First-principles data

| formula | space group | system | functional | remark | result |
|---|---|---|---|---|---|
| HfSi | Cmmm | - | r2SCAN | - | DOS near E_F (about ±0.2 eV) 0.423 states/eV per atom; average v_F 5.486 10⁵ m/s |
| La4B2N5 | C2/m | +0.8% uniaxial strain along [100] | WC | - | calculated electronic band gap 0.0 eV |
| ordered Sn0.5Ge0.5O | P4/nmm | +2% uniaxial strain along [110] | rev-vdW-DF2 | - | calculated electronic band gap 1.0 eV |
| Fe2Ni | C2/m | +0.5% biaxial strain in the (001) plane | MEAM (force field) | - | volume 12 Å³/atom |
| MoRu2Al | Fm-3m | on the lattice of NbRu2Al | optB88-vdW | - | calculated electronic band gap 0.0 eV |
| Li6Hf2O7 | C2/c | - | HSE06@PBE | - | calculated electronic band gap 5.9 eV |
| Pb2SnTiO6 | R3m | - | r2SCAN | - | formation enthalpy -2.1 eV/atom |
| CoAuAl | P3m1 | - | EAM (force field) | doubtful: it relaxed to a cell whose proportions differ from the given one's by over 8%; without LO-TO splitting | highest-frequency Γ mode without LO–TO splitting 266 cm⁻¹ |
| TiSnPt2S8 | C2/m | +2.4% biaxial strain in the (001) plane | GFN1-xTB (tight binding) | doubtful: it relaxed to a cell whose proportions differ from the given one's by over 8% | volume 20 Å³/atom |
| Ba8As4OH2 | I4/mmm | - | HSE03 | - | calculated smallest direct gap 1.040 eV |
| RhSi | P21/c | -1.2% uniaxial strain along [001] | PBE | - | strain-induced change in total energy 1.459 meV atom⁻¹; σ_uniaxial (tensile > 0) -2.736 GPa |
| GdLaBr6 | - | two-dimensional (2D) nanosheet, on the lattice of GdYBr6 | r2SCAN | - | total magnetic moment per atom 0.9 μB/atom |